First-principles data

formula & space group & theory & result \\
\hline
NaAg5F6 & C2/m & DFT (r2SCAN) & closest Na–F contact distance 2.25 Å; closest Ag–F contact distance 2.41 Å \\
FeWO4 & Pbcn & r2SCAN+U & closest W–O contact distance 1.81 Å; closest Fe–O contact distance 2.10 Å \\
Sn$_2$Pd$_2$Eu & P4/nmm, #129 & DFT (r2SCAN) & closest Pd–Sn contact distance 2.63 Å; closest Eu–Sn contact distance 3.50 Å \\
Rh$_3$Co & Imm2, #44 & DFT (r2SCAN) & minimum Rh–Rh interatomic distance 2.61 Å; closest Co–Rh contact distance 2.62 Å \\
C16H14Br2N2 & P21/c & r2SCAN+rVV10 & closest C–H contact distance 1.08 Å; closest C–N contact distance 1.27 Å; minimum C–C interatomic distance 1.39 Å; closest C–Br contact distance 1.90 Å \\
SnGaPt$_6$Ba$_2$ & C2/m, #12 & DFT (r2SCAN) & closest Pt–Ga contact distance 2.54 Å; closest Pt–Sn contact distance 2.65 Å; closest Ba–Pt contact distance 3.26 Å \\
NbPdCa$_2$O$_6$ & P2$_1$/m, #11 & DFT (r2SCAN) & closest Nb–O contact distance 1.96 Å; closest Pd–O contact distance 2.04 Å; closest Ca–O contact distance 2.29 Å \\
PuBi$_2$Li$_3$Se$_6$ & C2/m, #12 & DFT (r2SCAN) & closest Li–Se contact distance 2.75 Å; closest Bi–Se contact distance 2.93 Å; closest Pu–Se contact distance 2.94 Å \\
ThAs2 & Pnma & DFT (r2SCAN) & minimum As–As interatomic distance 2.61 Å; closest Th–As contact distance 3.02 Å \\
Sn$_6$Mn$_6$Lu & P6/mmm, #191 & DFT (r2SCAN) & closest Mn–Sn contact distance 2.76 Å; closest Lu–Sn contact distance 3.05 Å \\
MgHfZn & P4/nmm & DFT (r2SCAN) & closest Mg–Zn contact distance 2.80 Å; closest Hf–Zn contact distance 2.88 Å \\
BiZnFr & P-6m2, #187 & r2SCAN+rVV10 & closest Zn–Bi contact distance 2.71 Å; closest Fr–Zn contact distance 4.11 Å \\
palladseite (Pd$_{17}$Se$_{15}$) & - & DFT (r2SCAN) & closest Pd–Se contact distance 2.44 Å \\
Ni$_2$CoMn & I4/mmm, #139 & DFT (r2SCAN) & closest Co–Ni contact distance 2.51 Å; closest Mn–Ni contact distance 2.51 Å \\
AlZn$_2$Mg$_3$Y$_3$ & P-62m, #189 & DFT (r2SCAN) & closest Mg–Zn contact distance 2.83 Å; closest Mg–Al contact distance 2.86 Å; closest Y–Al contact distance 3.12 Å \\
Bi$_4$FrF$_{13}$ & I-4, #82 & DFT (r2SCAN) & closest Bi–F contact distance 2.15 Å; closest Fr–F contact distance 2.90 Å \\
Co$_4$MnHf$_5$ & P4/mmm, #123 & DFT (r2SCAN) & closest Hf–Mn contact distance 2.71 Å; closest Hf–Co contact distance 2.72 Å \\
Al$_4$Ag$_4$Sr$_3$ & I-43m, #217 & DFT (r2SCAN) & closest Ag–Al contact distance 2.55 Å; closest Sr–Ag contact distance 3.33 Å \\
SrMg6Zn2 & P4/mmm & DFT (r2SCAN) & minimum Zn–Zn interatomic distance 2.52 Å; closest Mg–Zn contact distance 2.81 Å; minimum Mg–Mg interatomic distance 3.17 Å; closest Sr–Zn contact distance 3.44 Å \\
Al$_3$RuSc$_{12}$ & P4/mmm, #123 & DFT (r2SCAN) & closest Sc–Ru contact distance 2.93 Å; minimum Sc–Sc interatomic distance 2.93 Å; closest Sc–Al contact distance 3.10 Å \\
Pt$_2$MgSrSi$_2$ & P-3m1, #164 & DFT (r2SCAN) & closest Pt–Si contact distance 2.45 Å; closest Mg–Pt contact distance 2.79 Å; closest Sr–Si contact distance 3.36 Å \\
In$_2$MnCuTe$_4$ & I-42m, #121 & r2SCAN+rVV10 & closest Cu–Te contact distance 2.58 Å; closest Mn–Te contact distance 2.70 Å; closest In–Te contact distance 2.87 Å \\
GaIn$_2$Ti$_3$ & Cmmm, #65 & DFT (r2SCAN) & closest In–Ga contact distance 2.88 Å; minimum Ti–Ti interatomic distance 2.88 Å \\
ReBr$_2$Cl$_3$ & P-1, #2 & r2SCAN+rVV10 & closest Re–Cl contact distance 2.27 Å; closest Re–Br contact distance 2.39 Å \\